## Sc3InN4 (R-3m), +2.4% uniaxial strain along [0001]
WC results
hole effective mass (harmonic mean over directions): 0.404 mₑ

## Sc2InAlN4 (I-4m2)
PBEsol+SOC results
hole effective mass (harmonic mean over directions): 0.650 mₑ